Calculated properties

| formula | symmetry | system | theory | effective mass of electrons [m_e] |
|---|---|---|---|---|
| ZrSnPt2S2Se6 | Pm | m/n superlattice, m = 1, n = 1 | r2SCAN+rVV10 | 0.52 |
| CeSnO4 | P4/nmm | m/n superlattice, m = 2, n = 2 | DFT-PBEsol | 0.29 |